DFT results

When the (0001) surface plane of omega-phase Zr (14.5 Å film) is calculated with vdW-DF-cx, the density of states within about 0.2 eV of the Fermi energy is 1.056 states/eV per atom.
When the (101̄0) surface plane of NiAs-type CrTe (P6₃/mmc, hexagonal) (10.7 Å film) is calculated with GGA-PBE, the workfunction is 4.5 eV.
When the (112̄0) surface plane of ZnSiP₂ (R3m, rhombohedral) (7.5 Å film) is calculated with GGA-PBE (remark: doubtful: it includes the strain energy of another functional's geometry), the surface energy γ is 0.5 J m⁻².
When CoAg (P6̄m2, hexagonal) is calculated with GGA-PBEsol, the elastic stiffness coefficient c11 is 266.6 GPa, the elastic stiffness coefficient c12 is 149.0 GPa, the elastic stiffness coefficient c13 is 88.39 GPa, the elastic stiffness coefficient c33 is 237.9 GPa and the elastic stiffness coefficient c44 is 40.51 GPa.
When the (111) surface of NaPb3 (Pm-3m) (8.4 Å film) is calculated with revPBE+D3(BJ) (remark: doubtful: it includes the strain energy of another functional's geometry), the surface energy γ is 0.7 J m⁻².
When TiMoS₄ (P6̄m2, hexagonal) is calculated with GFN1-xTB (tight binding) (remark: doubtful: it relaxed to a cell whose proportions differ from the given one's by over 8%), the elastic stiffness coefficient c33 is 81.64 GPa, the elastic stiffness coefficient c44 is 3.42 GPa and the Poisson's ratio from the Hill-averaged bulk and shear moduli is 0.349.
We ran GGA-PBE on the (112̄0) surface plane of Cd₂Hg₂SeTe₃ (R3m, rhombohedral) (9.3 Å film) and found that its electron affinity (EA) is 4.3 eV.
We ran GGA-PBE on the (100) surface of ZrTiO4 (Pmn21) (5.9 Å film) and found that its average nearest-neighbor distance ⟨dNN⟩ is 1.850 Å, its vertical distance between the film's topmost and bottommost nuclei is 5.186 Å and its min. internuclear distance is 1.813 Å.
When a neutral Ru vacancy in NbRu2Al (P4/mmm) (32-atom cell) is calculated with GGA-PBE, the density of states within about 0.4 eV of the Fermi energy is 0.374 states/eV per atom.
When the (010) surface plane of GaNbO₄ (Cmmm, orthorhombic) (13.4 Å film) is calculated with GGA-PBEsol, the E_vac − E_VBM is 7.2 eV.
When CaCl2-type VO₂ is calculated with GGA-PBE, the a is 4.587 Å, the b is 4.590 Å and the cell parameter along the c axis is 2.843 Å.
When GaAlInP2As (Cm) is calculated with LAK (remark: doubtful), the electron effective mass is 0.21 m₀.
We ran GGA-PBEsol on CdZn₃S₃Se (R3m, rhombohedral) and found that its mh* (harmonic average over directions) is 0.335 m₀.
We ran PET-MAD-S 1.6 (machine-learned potential) on the (110) surface of TaNbRu2 (P4/mmm) (10.7 Å film) and found that its surface energy γ is 2.6 J m⁻².
When Sn₄SeS₇ (R3m, rhombohedral) is calculated with GGA-PBE (remark: doubtful: it includes the strain energy of another functional's geometry), the E_form is -0.3 eV/atom.
When the (112̄0) surface plane of In₂Ga₃PAs₄ (R3m, rhombohedral) (4.1 Å film) is calculated with PET-OMAD-S (machine-learned potential), the surface energy γ is 0.5 J m⁻².